{"compound": "Fe2Ge", "space_group": "I4/mmm, No. 139", "method": "HSE", "calculated bandgap energy [eV]": 0.00}
{"compound": "TiGe2F8", "space_group": "C2/m, No. 12", "method": "r2SCAN+U+rVV10 shifted to the HSE06 gap", "optical absorption edge at 1 μm⁻¹ (direct transitions only) [eV]": 3.87, "calculated E_onset − E_g [eV]": 0.05, "optical absorption edge at 10 μm⁻¹ (direct transitions only) [eV]": 4.01, "direct optical absorption coefficient α at λ = 589 nm [per μm]": 0.00, "ideal solar cell efficiency for a 0.5 μm thick absorber with direct absorption only [%]": 0.1}